| crystal | space group | system | theory | remark | result |
|---|---|---|---|---|---|
| Ba5SnTe6 | C2/m | Sn on Te's site, site 4i at 0.26 0 0.74 | r2SCAN+rVV10 with HSE06 band edges | further charges may be stable | (2+/0) CTL above the VBM 1.12 eV; (2+/0) CTL below the CBM 1.17 eV; (0/-) CTL above the VBM 1.38 eV; (0/-) CTL below the CBM 0.92 eV; (-/2-) CTL above the VBM 1.65 eV; (-/2-) CTL below the CBM 0.65 eV |
| MgO6PtSr3 | No. 167 | V_{Mg} | r2SCAN with HSE06 band edges | - | (0/-) CTL above the VBM 1.04 eV; (0/-) CTL below the CBM 3.45 eV; (-/2-) CTL above the VBM 1.57 eV; (-/2-) CTL below the CBM 2.92 eV |
| monoclinic HfO2 | P21/c | Mg on Hf's site next to Ti on Hf's site | r2SCAN meta-GGA | Mg_Hf–Ti_Hf(-4) may not be converged | (3-/4-) CTL above the VBM 4.77 eV |
| tetradymite Bi2STe2 | - | H_{i} | HSE06 hybrid DFT | - | (+/0) CTL above the VBM 0.78 eV; (+/0) CTL below the CBM 0.00 eV |
| beta-AsLiSe2 | - | As_{Se}, position 4a, x/a = 0.26, y/b = 0.29, z/c = 0.28 | HSE06 hybrid DFT | - | (3+/+) CTL above the VBM 0.11 eV; (3+/+) CTL below the CBM 1.18 eV; (+/-) CTL above the VBM 0.28 eV; (+/-) CTL below the CBM 1.00 eV |
| HfZrO4 | Pc | Al on Zr's site next to Ta on Hf's site, an ordered alloy | PBE0 | some electrons of Al_Zr–Ta_Hf(-3) may be the host's own; some electrons of Al_Zr–Ta_Hf(-4) may be the host's own | (3-/4-) CTL above the VBM 5.63 eV |
| KNa2O(OH) | I4mm | Mg on Na's site | DD-RSH-CAM | - | (+/0) CTL above the VBM 6.09 eV; (+/0) CTL below the CBM 0.04 eV; (0/-) CTL above the VBM 6.13 eV; (0/-) CTL below the CBM 0.00 eV |
| Cl3I2Ta | No. 2 | O_{Cl}, 2i site at (0.1, 0.78, 0.61) | HSE06 hybrid DFT | - | (+/0) CTL above the VBM 0.67 eV; (+/0) CTL below the CBM 1.78 eV; (0/-) CTL above the VBM 0.87 eV; (0/-) CTL below the CBM 1.58 eV |